DFT results

compound & symmetry & case & method & remark & result \\
\hline
YSi2 & P6/mmm & Sb substituting for Si, 1 in 24 & r2SCAN & - & N(E) within ~0.4 eV of EF 0.492 states/eV per atom \\
FeRh2Ge & - & (100) film, about 8 Å thick (on the ordered crystal's own axes), with Ru for the outermost Fe & HSE06 & doubtful & work function φ 4.6 eV \\
MnFe & P-6m2 & - & PBEsol+DMFT & - & max. long-lived d moment (PM state) 0.354 μB; largest unscreened (instantaneous) d-shell local moment 2.054 μB; QP mass enhancement 1.485 \\
Cs4AuBr3 & Cmmm & neutral native Cs interstitial, supercell size: 32 atoms & r2SCAN & - & total spin moment ms of the cell 1 μB; maximum atom-resolved spin moment 0.048 μB \\
ordered Rb2Al2.5In0.5 & Imm2 & - & MACE-MPA-0 (machine-learned potential) & - & formation enthalpy 0.1 eV/atom \\
BaZnCdGa2 & C2 & - & PET-OMAD-S (machine-learned potential) & - & volume 23 Å^3/atom \\
TaPd6Bi & P4/mmm & neutral Pd monovacancy (next to 8 Pd and 4 Ta), supercell size: 32 atoms & optB88-vdW & - & N(E) within ~0.4 eV of EF 0.552 states/eV per atom \\
SbSeO & C2 & 2D sheet, 4 ML & HLE17 & - & E_vac − E_VBM 6.3 eV \\
Ru6Pt & R-3m & (11-20) surface, 6.7 Å film & r2SCAN+SOC & doubtful: it includes the strain energy of another functional's geometry & E_surf 2.8 J m-2 \\
IrNiCu4(110) & P4/mmm & 9.2 Å thick film & BEEF-vdW & doubtful: it includes the strain energy of another functional's geometry & E_surf 1.8 J m-2 \\
RhPtNi2 & P4mm & - & r2SCAN & - & N(E) within ~0.2 eV of EF 1.167 states/eV per atom; mean Fermi velocity ⟨vF⟩ 3.335 10⁵ m/s; spin polarisation near the Fermi level -56.69 %; maximum atom-resolved spin moment 0.896 μB \\
Cs4HClBr2 & P2/m & Te substituting for Cl, 1 in 4 & r2SCAN+D4 & - & computed maximum bandgap in the neighbourhood of the Fermi energy 3.457 eV; computed energy gap between occupied and unoccupied states 0.129 eV \\
LuPO4 & I41/a & (001) surface, 11.0 Å film & HISS & - & conduction band minimum below the vacuum level 1.6 eV \\
HfPd9Sn2 & P4/mmm & neutral antisite Hf on the Pd sublattice (site 1 of 4), supercell size: 24 atoms & MS1 & - & N(E) within ~0.4 eV of EF 0.423 states/eV per atom \\
Cu2HgSnTe4 & I-42m & substitutional Bi impurity at the Hg site, sublattice concentration 1/4 & r2SCAN & - & ΔE_sub 1.1 eV \\
AgAsO3 & R-3 & - & PBEsol & - & cell length a 4.920 Å; lattice parameter c 17.00 Å; mass per unit volume 6.455 g/cm³; mean nearest-neighbour (NN) spacing 1.948 Å; min. internuclear distance 1.847 Å \\